DFT results

At the transition-state theory on HSE06-D3(BJ)//r2SCAN+rVV10 with a CCSD(T) cluster correction level, the etch step (*Si)3SiF + H2O(g) → (*Si)2SiF(OH) + *SiH (H2O breaking the Si-Si back bond) on Si(111), with one F on each top Si atom (1.15 nm² cell) (remark: r2SCAN+rVV10 missed its lab check on barriers) shows a common logarithm of the rate in s⁻¹ per empty site for crossing the barrier from the gas at 1 Torr and 25 °C of -21.8, a common logarithm of the rate in s⁻¹ per empty site for crossing the barrier from the gas at 1 Torr and 250 °C of -11.5, a common logarithm of the rate in s⁻¹ per empty site for crossing the barrier from the gas at 1 Torr and 600 °C of -5.9 and a log₁₀ of the surface reaction rate constant k (s⁻¹) from the adsorbed state at 25 °C of -14.7.
According to transition-state theory on HSE06-D3(BJ)//r2SCAN+rVV10, the etch step (*O)3SiCl + H2O(g) → (*O)2SiCl(OH) + *OH (H2O breaking the Si-O back bond) on low-cristobalite SiO2(101) carrying 4.9 single silanol (≡Si–OH) sites per nm² (simulation box with 1.63 nm² in-plane area) (remark: r2SCAN+rVV10 missed its lab check on barriers; a higher saddle may lie on the way) has a common logarithm of the rate in s⁻¹ per empty site for crossing the barrier from the gas at 1 Torr and 25 °C of -17.1, a common logarithm of the rate in s⁻¹ per empty site for crossing the barrier from the gas at 1 Torr and 250 °C of -8.9, a common logarithm of the rate in s⁻¹ per empty site for crossing the barrier from the gas at 1 Torr and 600 °C of -4.5, a log₁₀ of the surface reaction rate constant k (s⁻¹) from the adsorbed state at 25 °C of -16.3, a log₁₀ of the surface reaction rate constant k (s⁻¹) from the adsorbed state at 250 °C of -4.2 and a log₁₀ of the surface reaction rate constant k (s⁻¹) from the adsorbed state at 600 °C of 2.3.